DFT results

With PBEsol, we obtain for a (10-10) film of NiGe (about 10 Å thick) a cell parameter a of 3.909 Å, a cell length b of 4.945 Å, a mean nearest-neighbour (NN) spacing of 2.394 Å and a height difference Δz between the highest and lowest atoms of 8.524 Å.
With HSE06, we obtain for InGaS$_2$Se in Cm a shortest interatomic distance d$_{min}$ of 2.323 Å.
With PET-OMAD-S (machine-learned potential), we obtain for La6SbBi5 in C2/m (remark: doubtful: it relaxed to a cell whose proportions differ from the given one's by over 8%) a mean atomic volume of 35.5 Å^3/atom.
Calculations on a neutral S vacancy (site 1 of 3) in Ge7S3Se4 in Cm (42-atom cell, from the pure elements) with SevenNet-l3i5 (machine-learned potential) (remark: doubtful: it relaxed to a cell whose proportions differ from the given one's by over 8%) yield an energy of formation of 1.69 eV.